Calculations on the (11-20) facet of Bi₂CaO₆ (space group P-31m) (8.3 Å slab) with HISS yield an electron affinity of 5.9 eV.
With r²SCAN, we obtain for the (110) surface of Ba2SrMg (space group P4mm) (6.0 Å film) a surface formation energy of 0.4 J/m2.
With r²SCAN, we obtain for Ir₂VSe₆ (space group C2/m) an electronic DOS in a window of about ±0.4 eV centered on the Fermi energy of 0.507 states/eV per atom.
Calculations on CdHgZn2Se4 (space group Pm) with GGA-PBEsol yield a Voigt–Reuss–Hill shear modulus of 19.39 GPa, a modulus of elasticity (Hill average) of 52.19 GPa, an ω_max(Γ) of the simulation cell of 210.3 1/cm, a Voigt-Reuss-Hill Poisson ratio ν_VRH of 0.346, a vL (polycrystal) of 3.638 km/s and a vt (polycrystal) of 1.767 km/s.